Calculated properties

With RPBE, we obtain for a 2-atom Rh cluster on bare RuO2(110) (lowest form found, unreacted with the surface) (remark: the same calculation in r2SCAN+rVV10 missed its lab check; the slab's magnetism may be an artefact) an E$_{b}$ = [n E$_{adatom}$/slab − E$_{cluster}$/slab − (n − 1) E$_{slab}$]/n of 0.46 eV, a detachment energy of one atom to an isolated adatom of 0.91 eV, an E$_{form}$ per atom (vs. bulk metal) of 2.01 eV and an average binding energy per atom of the supported cluster, free-atom reference (positive = bound) of 2.98 eV.
Calculations on the reaction Ir(MeCp)(cod)* + O* → Ir(cod)* + cyclo[C(CH3)(O)CHCHCHCH]* on Ir(211) precovered with 7.7 O per nm² (1.82 nm² cell, cod: 1,5-cyclooctadiene) with harmonic transition-state theory on rev-vdW-DF2 (remark: this method missed its lab check on clean surfaces' barriers; an adsorbed state may be short-lived; the path may rise further; the barrier may be too low, as DFT didn't follow the whole path; only an estimate, as no saddle converged; may be too fast, as any rise to the separated fragments isn't counted) yield a log10 of the forward reaction rate per site in s⁻¹ at unit coverages and 200 °C of -13.0, a log10 of the forward reaction rate per site in s⁻¹ at unit coverages and 300 °C of -8.9 and a log10 of the forward reaction rate per site in s⁻¹ at unit coverages and 400 °C of -6.1.
Calculations on a reaction intermediate (Al(CH$_{3}$)$_{2}$Cl + SiH$_{2}$ → Al(SiH$_{2}$Cl)(CH$_{3}$)$_{2}$, insertion, gas phase) (singlet, with both the old and the new bonds) with r2SCAN-D4//ωB97X-D3(BJ) (remark: not checked against measurements) yield a 298 K enthalpy referenced to the isolated reactants of -164.9 kJ mol⁻¹.
Calculations on the etch step H(g) → H (on the site's own Si), with the surface's Ge-Si parted (the first reaction of H• near the Si-Si dimer bond of (*Ge)2(*SiH)SiH; Ge in place of two of the site's Si neighbours) on Si(100)-(2×1), with one H on each dimer atom (1.18 nm² cell) with r2SCAN+rVV10 (remark: not checked against measurements) yield a ΔE from the separated reactants to the product of -1.16 eV.
Calculations on a Ta interstitial defect in m-HfO$_{2}$ (charge +2, spin 1/2, about C1 symmetry, nucleus: Ta with 7 O at 2.07 to 2.39 Å and 2 Hf at 2.54 to 2.76 Å, part of the defect and with the most spin) with PBEsol on HSE06 geometries (remark: transition-metal guests' couplings missed their lab check; much of the isotropic part may be the PAW potential's error; the PAW potential made test molecules' isotropic parts too large; the orbital term is left out, and may be large; the isotropic part lacks core polarization) yield an isotropic hyperfine interaction parameter for tantalum-181 of 238 MHz.
Calculations on a surface Ru atom (bonded to 6 Al and 4 Ru, and to Mo of the adsorbate; 0.3 Å below the adsorbate-free surface's top heavy atom) beside intact adsorbed MoF6 on bare RuAl(110) (coverage 1.00 per nm²) with PBEsol ΔSCF on r2SCAN+rVV10 geometries (remark: its lab check passed, but had no case like this; partly dissociated, with a bond stretched by over 18%; its calibration, in a metal, may not carry over; at best metastable, as a reacted form is lower) yield an E$_{B}$(Ru 3d5/2) (E$_{F}$ = 0, calibrated to one experimental line) of 279.20 eV.
With HSE06 on r2SCAN geometries, we obtain for an O atom (bonded to 1 Ga and 2 Zn; 3.17 Å from the defect) at an O vacancy (charge 0; the missing O was bonded to 1 Ga and 2 Zn; nearest metals Ga at 1.6 Å, Zn at 1.7 Å, Zn at 1.8 Å, In at 3.0 Å and Ga at 3.4 Å) in amorphous In-Ga-Zn oxide (In:Ga:Zn = 5:1:3) (remark: such values missed their lab check; a learned potential made the glass) a C_Q(¹⁷O) of 5.34 MHz.
With HISS, we obtain for Br on the O site in alpha-Al$_{2}$O$_{3}$ (net spin 0 μB at charge +1 and 1 μB at charge 0) (remark: one charge is never the lowest (negative U); such values missed their lab check) a Franck–Condon relaxation energy in charge state +1 after a vertical transition from charge state 0 of 3.30 eV.
Calculations on one Ir atom adsorbed on 2% biaxially tensile-strained free-standing pristine monolayer 1H-WSe$_{2}$ (where it lands, in a periodic sheet of 81 atoms) with r2SCAN+rVV10 yield a HOMO level, with the atom-side vacuum level as zero of -4.97 eV and a LUMO energy referenced to vacuum at the atom-bearing face of -4.57 eV.
With r2SCAN, we obtain for Hf$_{0.5}$Zr$_{0.5}$O$_{2}$:(Y,Ta) in the polar Pca2₁ phase, on 6.25% and 6.25% of cation sites respectively (stress-free, one quasi-random Hf14Zr14Y2Ta2O64 cell, single domain, axis 1 the long one and 3 along the polarization as counted from fluorite) (remark: not checked against measurements) a piezoelectric charge constant d33 of -1.8 pm/V, a piezoelectric charge constant d31 of -4.3 pm/V, a piezoelectric charge constant d32 of -2.1 pm/V, a piezoelectric charge constant d15 of -3.6 pm/V, a piezoelectric charge constant d24 of 7.9 pm/V and a d$_{33,f}$ with in-plane substrate clamping, along c of -3.71 pm/V.
Calculations on a single Sb dopant replacing a host atom 2.2 Å under the Ta(110) surface with r2SCAN+rVV10 on rescaled rev-vdW-DF2 geometries (remark: the same calculation in rev-vdW-DF2 missed its lab check on pure metals) yield a substitutional impurity formation energy (μ_Sb set by gaseous SbH$_{3}$ minus 3/2 H$_{2}$, μ_Ta by bulk solid Ta) of -1.29 eV and an E$_{seg}$ (vs. equivalent site 4.6 Å deep, negative when this site is preferred) of 0.55 eV.
With r2SCAN+rVV10, we obtain for pseudomorphic Ni/W(110) a lower principal misfit strain (positive if stretched) (against its own fcc (111)) of 5.3 %, a higher principal misfit strain (positive if stretched) (against its own fcc (111)) of 29.0 % and a biaxial misfit strain relative to bcc (110) at equal atomic volume (tensile positive) of 14.9 %.